Sr4GaAl (space group P4/mmm) was studied in r2SCAN, where its field gradient's asymmetry (Ga) equals 0.00 and its field gradient's asymmetry (Al) equals 0.00. PtRh2Ti (space group No. 123) was studied in r2SCAN, where its field gradient's asymmetry (Rh) equals 0.05. AuPd4La2P3 (space group No. 115) was studied in r2SCAN, where its field gradient's asymmetry (La) equals 0.27, its field gradient Vzz (Au) equals 12.8 ×10²¹ V/m² and its field gradient's asymmetry (Au) equals 0.00. Within r2SCAN, IrNi2Co (space group No. 10) is found to have a field gradient's asymmetry (Co) of 0.30, a field gradient Vzz (Ir) of 5.31 ×10²¹ V/m² and a field gradient's asymmetry (Ir) of 0.43.